Simulation summary

formula & symmetry & method & mean atomic volume [Å³ per atom] \\
\hline
La5CS4 & I4/m & DFT (r2SCAN) & 24.8 \\